Computed values

When TbBe13 (Fm-3c) is calculated with r2SCAN, the Tb 5d PDOS per atom integrated over occupied states is 2.0 and the band center ε_5d − E_F of occupied Tb states is -2.53 eV. We ran r2SCAN on Ca2PdZn3 (R-3m) and found that its Pd 4d PDOS per atom integrated over occupied states is 9.6, its band center ε_4d − E_F of occupied Pd states is -3.11 eV, its Zn 3d PDOS per atom integrated over occupied states is 10 and its band center ε_3d − E_F of occupied Zn states is -7.31 eV. When Ba4PdAg3 (Pmm2) is calculated with r2SCAN, the Ba 5p PDOS per atom integrated over occupied states is 6.0, the band center ε_5p − E_F of occupied Ba states is -14.37 eV, the Pd 4d PDOS per atom integrated over occupied states is 9.7, the band center ε_4d − E_F of occupied Pd states is -2.47 eV, the Ag 4d PDOS per atom integrated over occupied states is 9.9 and the band center ε_4d − E_F of occupied Ag states is -5.00 eV. When SrCu4Al4 (I4/m) is calculated with r2SCAN, the Cu 3d PDOS per atom integrated over occupied states is 9.7, the band center ε_3d − E_F of occupied Cu states is -3.81 eV, the Al 3p PDOS per atom integrated over occupied states is 2.7 and the band center ε_3p − E_F of occupied Al states is -3.64 eV.